{"formula": "Pnma BaSi2O5(100) on Pnma GaO2H(100)", "xc": "r2SCAN+rVV10 with HSE06 band edges", "hole barrier from the film into the substrate [eV]": 1.79, "electron barrier from the substrate into the film [eV]": 2.95}
{"formula": "YAlO3(001) [Pnma] on Nb2O5(100) [C2/c]", "xc": "r2SCAN+rVV10 with HSE06 band edges", "hole barrier from the film into the substrate [eV]": 0.00, "electron barrier from the substrate into the film [eV]": 3.25}
{"formula": "P4/nmm ThOS(001) on Pnma CaTiO3(010)", "xc": "r2SCAN+rVV10 with HSE06 band edges", "hole barrier from the film into the substrate [eV]": -0.37, "electron barrier from the substrate into the film [eV]": -2.45}
{"formula": "InGaN2(100) [Pmc21] [wurtzite (11-20)] on CuAlS2(101) [I-42d]", "xc": "r2SCAN+rVV10 with HSE06 band edges", "hole barrier from the film into the substrate [eV]": 0.21, "electron barrier from the substrate into the film [eV]": -1.33}
{"formula": "CuScO2(10-10) [P63/mmc] on GaSe(0001) [P63/mmc]", "xc": "r2SCAN+rVV10 with HSE06 band edges", "hole barrier from the film into the substrate [eV]": -0.31, "electron barrier from the substrate into the film [eV]": 1.55}
{"formula": "Ge(110) [Fd-3m] on CuInSe2(110) [I-42d]", "xc": "r2SCAN+rVV10", "hole barrier from the film into the substrate [eV]": 0.41, "expt.": "the interface of Ge with CuInSe2: valence band offset 0.48 eV (Ge's edge is the higher, amorphous Ge on fractured CuInSe2, photoemission)"}
{"formula": "AlInP2(100) [P-4m2] [zincblende (110)] on AlGaAs2(100) [P-4m2] [zincblende (110)]", "xc": "r2SCAN+rVV10", "remark": "not checked against measurements", "hole barrier from the film into the substrate [eV]": -0.36, "electron barrier from the substrate into the film [eV]": 0.07}
{"formula": "C2/c Li3TaO4(001) on C2/m Ga2O3(100)", "xc": "r2SCAN+rVV10 with HSE06 band edges", "hole barrier from the film into the substrate [eV]": -0.03, "electron barrier from the substrate into the film [eV]": 1.95}